Calculated properties

At the r2SCAN level, Ni₂₁Zr₂B₆ [#225] shows a shear modulus of elasticity of 91.2 GPa, an E-modulus of 243 GPa, a Poisson's ratio of 0.33, a crystallographic density D_x of 8.50 g cm⁻³, a K of 242 GPa and a universal anisotropy of 0.00.